First-principles data

Compound & Space group & System & Theory & Remark & Substitution energy [eV] \\
\hline
ScBiRu$_2$O$_6$ & R3, no. 146 & substitutional Al impurity at the Sc site, on 1 of 4 sublattice sites & HSE06 & doubtful: it includes the strain energy of another functional's geometry & 2.27 \\
infinite-layer CaCuO$_2$ & - & substitutional Ru impurity at the Cu site, on 1 of 8 sublattice sites & HSE06 & doubtful: it includes the strain energy of another functional's geometry & -2.39 \\
SrCaGaSi & Amm2, no. 38 & substitutional Na impurity at the Ca site, on 1 of 7 sublattice sites & r2SCAN & - & 1.06 \\
VMoMn$_4$ & F$\bar{4}$3m, no. 216 & substitutional Co impurity at the Mn site, on 1 of 16 sublattice sites & HSE06 & doubtful: it includes the strain energy of another functional's geometry & -0.82 \\